| Compound | Symmetry | Case | Method | Remark | Result |
|---|---|---|---|---|---|
| NbB2 | P6/mmm | Cl diffusing interstitially, in the slowest direction, within the (001) plane | r2SCAN+rVV10 + harmonic transition-state theory on rescaled r2SCAN geometries and vibrations | not checked against measurements; the real crystal is probably full of vacancies, unlike this ideal one; the small cell strains the interstitial, raising its energy; the small cell strains the saddle, raising its energy; most of the impurity would be trapped at vacancies, so a measured diffusivity would be lower | log10 diffusivity (m²/s, T = 100 °C) -17.2; log10 diffusivity (m²/s, T = 400 °C) -12.6; log10 diffusivity (m²/s, T = 800 °C) -10.5; diffusion activation energy Q (from the slope of the Arrhenius plot at 400 °C) 0.76 eV; log₁₀ of the diffusivity prefactor in m²/s at 400 °C -6.9 |
| NbC | Fm-3m | O diffusing interstitially, at rest O takes a site of C and pushes that atom out | PBEsol + harmonic transition-state theory on rescaled r2SCAN geometries and vibrations | not checked against measurements; most of the impurity would be trapped at vacancies, so a measured diffusivity would be lower; reaching this path from the most stable site may cost more | log10 diffusivity (m²/s, T = 100 °C) -26.9; log10 diffusivity (m²/s, T = 400 °C) -18.4; log10 diffusivity (m²/s, T = 800 °C) -14.5; diffusion activation energy Q (from the slope of the Arrhenius plot at 400 °C) 1.40 eV; log₁₀ of the diffusivity prefactor in m²/s at 400 °C -7.9 |
| NiSi | Pnma | C diffusing interstitially, in the slowest direction, along [010] | RPBE + harmonic transition-state theory on rescaled r2SCAN geometries and vibrations | not checked against measurements; one hop wasn't confirmed by a DFT saddle, so a barrier may be higher; reaching this path from the most stable site may cost more | log10 diffusivity (m²/s, T = 100 °C) -19.0; log10 diffusivity (m²/s, T = 400 °C) -13.3; log10 diffusivity (m²/s, T = 800 °C) -10.6; diffusion activation energy Q (from the slope of the Arrhenius plot at 400 °C) 0.96 eV; log₁₀ of the diffusivity prefactor in m²/s at 400 °C -6.1 |
| IrO2 | P42/mnm | I diffusing interstitially, in the slowest direction, within the (001) plane | r2SCAN+rVV10 + harmonic transition-state theory on rescaled r2SCAN geometries and vibrations | not checked against measurements; the small cell strains the interstitial, raising its energy; in at least one functional the barrier is too small to resolve; most of the impurity would be trapped at vacancies, so a measured diffusivity would be lower; reaching this path from the most stable site may cost more | log10 diffusivity (m²/s, T = 100 °C) -27.6; log10 diffusivity (m²/s, T = 400 °C) -18.2; log10 diffusivity (m²/s, T = 800 °C) -13.8; diffusion activation energy Q (from the slope of the Arrhenius plot at 400 °C) 1.56 eV; log₁₀ of the diffusivity prefactor in m²/s at 400 °C -6.5 |
| MoN | Pnma | O migration by the interstitial mechanism, at rest O takes a site of N and pushes that atom out, in the slowest direction, along [100] | PBEsol + harmonic transition-state theory on rescaled r2SCAN geometries and vibrations | not checked against measurements; the lowest interstitial has a host atom off its site, which may take a high barrier to reach; in the undisturbed crystal it would dissolve less, bind to vacancies much more strongly and perhaps move faster; the small cell strains the saddle, raising its energy; one saddle of the network is mostly a move of host atoms, with an assumed prefactor; one hop wasn't confirmed by a DFT saddle, so a barrier may be higher; a lower path may have been missed; most of the impurity would be trapped at vacancies, so a measured diffusivity would be lower; reaching this path from the most stable site may cost more | log10 diffusivity (m²/s, T = 100 °C) -51.4; log10 diffusivity (m²/s, T = 400 °C) -31.6; log10 diffusivity (m²/s, T = 800 °C) -22.5; diffusion activation energy Q (from the slope of the Arrhenius plot at 400 °C) 3.28 eV; log₁₀ of the diffusivity prefactor in m²/s at 400 °C -7.0 |
| TiSi2 | Fddd | P diffusing interstitially, at rest P takes a site of Si and pushes that atom out, with a the shortest axis and c the longest, in the fastest direction, along [100] | r2SCAN+rVV10 + harmonic transition-state theory on rescaled r2SCAN geometries and vibrations | not checked against measurements; the lowest interstitial has a host atom off its site, which may take a high barrier to reach; in the undisturbed crystal it would dissolve less, bind to vacancies more strongly and perhaps move faster; one saddle of the network is mostly a move of host atoms, with an assumed prefactor; an unconverged hop may be higher; most of the impurity would be trapped at vacancies, so a measured diffusivity would be lower | log10 diffusivity (m²/s, T = 100 °C) -13.8; log10 diffusivity (m²/s, T = 400 °C) -11.3; log10 diffusivity (m²/s, T = 800 °C) -10.3; diffusion activation energy Q (from the slope of the Arrhenius plot at 400 °C) 0.39 eV |
| Ta4N3 | I4/mmm | C diffusing interstitially, on the way C takes a site of N and pushes that atom out, in the fastest direction, within the (001) plane | RPBE + harmonic transition-state theory on rescaled r2SCAN geometries and vibrations | not checked against measurements; a lower path may have been missed | log10 diffusivity (m²/s, T = 100 °C) -60.3; log10 diffusivity (m²/s, T = 400 °C) -35.7; log10 diffusivity (m²/s, T = 800 °C) -24.3; diffusion activation energy Q (from the slope of the Arrhenius plot at 400 °C) 4.08 eV; log₁₀ of the diffusivity prefactor in m²/s at 400 °C -5.1 |
| excess oxygen atom in a-Cu50Ta50 | - | mean over cells, no tunneling | RPBE + harmonic transition-state theory on rescaled r2SCAN geometries and vibrations | not checked against measurements; the glass itself settled at a site, which makes this unsure; a most stable site has a host atom moved to another place, and a lower one may have been missed; for H in metallic glasses such barriers are mostly above the measured ones; a learned potential made the glass; may be off by several orders of magnitude | base-10 logarithm of the diffusivity in m²/s at 25 °C -35.9; base-10 logarithm of the diffusivity in m²/s at 100 °C -30.0; base-10 logarithm of the diffusivity in m²/s at 400 °C -19.6 |
| RuTi | Pm-3m | Cl diffusing interstitially | PBEsol + harmonic transition-state theory on rescaled r2SCAN geometries and vibrations | not checked against measurements; most of the impurity would be trapped at vacancies, so a measured diffusivity would be lower | log10 diffusivity (m²/s, T = 100 °C) -22.6; log10 diffusivity (m²/s, T = 400 °C) -15.4; log10 diffusivity (m²/s, T = 800 °C) -12.0; diffusion activation energy Q (from the slope of the Arrhenius plot at 400 °C) 1.21 eV; log₁₀ of the diffusivity prefactor in m²/s at 400 °C -6.3 |
| excess boron atom in a-Al60Ti40 | - | mean over cells, no tunneling | RPBE + harmonic transition-state theory on rescaled r2SCAN geometries and vibrations | not checked against measurements; a site's energy may be too low, if the glass itself settled; a most stable site has a host atom moved to another place, and a lower one may have been missed; a learned potential made the glass; may be off by several orders of magnitude | base-10 logarithm of the diffusivity in m²/s at 25 °C -38.0; base-10 logarithm of the diffusivity in m²/s at 100 °C -31.7; base-10 logarithm of the diffusivity in m²/s at 400 °C -20.4 |
| CoSi2 | Fm-3m | H diffusing interstitially, no tunneling | RPBE + harmonic transition-state theory on rescaled r2SCAN geometries and vibrations | not checked against measurements | log10 diffusivity (m²/s, T = 100 °C) -9.1; log10 diffusivity (m²/s, T = 400 °C) -8.1; log10 diffusivity (m²/s, T = 800 °C) -7.7; diffusion activation energy Q (from the slope of the Arrhenius plot at 400 °C) 0.15 eV; log₁₀ of the diffusivity prefactor in m²/s at 400 °C -7.0 |
| NbAl3 | I4/mmm | P migration by the interstitial mechanism, in the slowest direction, along [001] | r2SCAN+rVV10 + harmonic transition-state theory on rescaled r2SCAN geometries and vibrations | not checked against measurements; most of the impurity would be trapped at vacancies, so a measured diffusivity would be lower | log10 diffusivity (m²/s, T = 100 °C) -17.1; log10 diffusivity (m²/s, T = 400 °C) -12.1; log10 diffusivity (m²/s, T = 800 °C) -9.8; diffusion activation energy Q (from the slope of the Arrhenius plot at 400 °C) 0.82 eV; log₁₀ of the diffusivity prefactor in m²/s at 400 °C -5.9 |